Crystal; System; Theory; Remark; Result
gaseous BMe2Br; name: bromodimethylborane; CCSD(T)//ωB97X-D3(BJ); "not checked against measurements; the ion is at best metastable"; "adiabatic EA -0.19 eV; anion vertical electron detachment energy (VEDE) 0.67 eV"
rock salt Ga0.75Sc0.25N with compensating vacancies on 2.08% of the cation sites and compensating vacancies on 2.08% of the N sites; fully relaxed, single Ga₃₅Sc₁₂N₄₇ SQS; r2SCAN+rVV10; -; "effective coordination number of gallium 5.6; mean bond length of gallium atoms 2.107 Å; effective coordination number of scandium 5.9; mean bond length of scandium atoms 2.198 Å; effective coordination number of nitrogen 5.7; mean bond length of nitrogen atoms 2.128 Å"
SiCH₃(ads) on Ru(0001); -; r2SCAN+rVV10//rev-vdW-DF2; the same calculation in rev-vdW-DF2 missed its lab check; E_form (ref. CH₄(g), SiH₄(g), H₂(g)) -1.69 eV
gallium monoarsenide; complex formed by nitrogen on the arsenic site and a gallium vacancy defect, charge -1, spin 1, about Cs symmetry, nucleus: N with 3 Ga at 1.92 Å, part of the defect, 4.34 Å from the atom with the most spin; DD-PBE0 on HSE06 geometries; -; "a_iso(¹⁴N) 0.31 MHz; axial part b of the ¹⁴N hyperfine interaction (A∥ = a_iso + 2b) 0.59 MHz; quadrupolar coupling constant CQ for nitrogen-14 -3.28 MHz; Voronoi atomic spin population ρ 0.028 electrons"